Computed values

Calculations on Ca7AgV8O16 (space group C2) with r²SCAN (remark: the magnetic order is undecided) yield a maximum atomic magnetic moment μ_max of 2.16 Bohr magnetons, a J_s of 0.03 T and an E(lowest non-FM order) − E(FM) of -136 meV per magnetic atom. With r²SCAN+rVV10, we obtain for Co2CuSnGe (space group P-6m2) a shear modulus of 54 GPa and a Young's modulus of 143 GPa. Calculations on Hf2Ti3Ge4 (space group Pnma) with r²SCAN yield a net magnetization of 0.0 μ_B/atom. Calculations on CoRu3 (0001) (space group P63/mmc) with RPBE yield a hydrogen adsorption energy calculated with the RPBE functional of -0.503 eV. With r²SCAN+rVV10, we obtain for MgCd2Se2S (space group Cmc21) a theoretical bandgap of 2.0 eV. With HSE06, we obtain for CsK2Ho(PO4)2 (space group P-3m1) (remark: 4f levels left out) a theoretical bandgap of 6.9 eV. Calculations on Mg3Au2In (space group Pmc21) with r²SCAN yield a shear modulus of 19 GPa and a Young's modulus of 52 GPa. With r²SCAN, we obtain for interstitial He in NaGdPd6O8 (space group Pm-3) (remark: in a cell of 16 atoms) a He binding energy (one added atom) of -1.64 eV and an effective volume of one added helium atom of 4.8 Å^3.